formula	symmetry	system	functional	computed smallest direct gap [eV]
orthorhombic dicopper tin trisulfide (Cu2SnS3)	Cmc21, no. 36	(100) surface plane, 11.4 Å thin film	HSEsol	1.207
In3SeF7	P3m1	-	r2SCAN+D3(BJ)	3.256